Computed values

Within r²SCAN, a (001) slab of Sc4Ga2O (space group No. 139) (remark: on (001), next to Sc) is found to have a dissociation barrier of adsorbed H2 (r2SCAN) of 0.47 eV, an Ea(H2(g) dissociative adsorption, r2SCAN) of 0.225 eV and a r²SCAN transition state energy for dissociative chemisorption of H2 of 0.22 eV.

Within the study of doping limits (r2SCAN+rVV10, against HSE06's band edges), AgMgGaTe3 (space group No. 122) is found to have a p-type pinning energy relative to the VBM of 0.42 eV and an n-type dopability limit below the conduction-band minimum (CBM) of 0.63 eV.

The (111) surface of Zr2W3Si4 (space group Pnma) was studied in r²SCAN, where its surface formation energy equals 2.09 J/m2.

stage-2 LiC12 was studied in r2SCAN+D4, where its bulk modulus equals 162 GPa.

GeBrF (space group Pnma) was studied in r2SCAN+rVV10, where its volumetric mass density equals 4.04 g/cm³, its decomposition energy (negative if stable) equals 66 meV/atom and its E_coh equals 3.47 eV/atom.

Ag16Cu8OsO4(PO4)7 (space group No. 1) was studied in r2SCANh, where its average volume per atom equals 12.9 Å³/atom.

Within r2SCAN+rVV10, the (210) surface of LuRhGe (space group Pnma) is found to have a surface formation energy of 1.82 J/m2.

Within r2SCAN+rVV10, mackinawite (FeS) (space group P4/nmm) is found to have a magnetization M of 0.00 μ_B/atom.

Within r²SCAN, Th4As3S (space group No. 13) is found to have a bulk modulus of 109 GPa.

Within HSEsol, LaIn15Te8Se16 (space group No. 1) (spin-paired calculation) is found to have a calculated E_gap of 2.09 eV.

Within r2SCAN+rVV10, Sc6ReO12 (space group No. 148) is found to have a formation enthalpy of -3.47 eV/atom.

MgNiGe (space group No. 62) was studied in r²SCAN, where its volumetric mass density equals 5.76 g/cm³, its decomposition energy (negative if stable) equals -9 meV/atom, its E_coh equals 3.78 eV/atom and its D(EF) equals 0.39 per eV per atom.

Within HSE06 with spin-orbit coupling, Sn3Te2Se (space group No. 164) is found to have an Eg,dir − Eg (HSE06+SOC) of 0.01 eV and an Eg(HSE06) − Eg(HSE06+SOC) of -0.10 eV.

Within r²SCAN, pyrochlore Nd2Ir2O7 (species: O2) is found to have a decomposition energy per O2 released of 2.85 eV per molecule and a first-step weight loss due to O2 release of 4.5 %.

Sc4Bi3Se (space group No. 65) was studied in r2SCAN+rVV10 (remark: 100% if the elements aren't told apart), where its proportion of the equilibrium particle surface occupied by the dominant facet type equals 69 %.

A (11-20) slab of Bi3In3Se8 (space group No. 166) was studied in r2SCAN+rVV10, where its surface formation energy equals 0.35 J/m2.